crystal, symmetry, case, functional, remark, result, observed
RhPtAl2, #123, -, r2SCAN, -, density of states within about 0.2 eV of the Fermi energy 0.382 states/eV per atom; average vF 6.180 10⁵ m/s; C11 219.3 GPa; C12 238.8 GPa; C13 158.7 GPa; C33 335.1 GPa, -
lithium tantalate (LiTaO3), #182, -, PBEsol, -, volumetric mass density 8.025 g/cc; mean nearest-neighbour distance 2.005 Å; lattice parameter along the a axis 4.971 Å; unit-cell edge length c 4.562 Å; average of the 3 shortest interatomic distances from the Ta site 1.994 Å, LiTaO3 (R3c): density 7.5 g/cm³ (single crystal)
Mg2ZnO3, #139, -, PBE, -, average electron effective mass 0.29 mₑ, -
CsCl-type MgAg, -, (001) in-plane biaxial strain of +4.5%, LDA, "doubtful: the k-mesh, or the interpolation on it, may be too coarse", lowest zone-center optical phonon frequency (negative if imaginary) 197.7 cm-1, -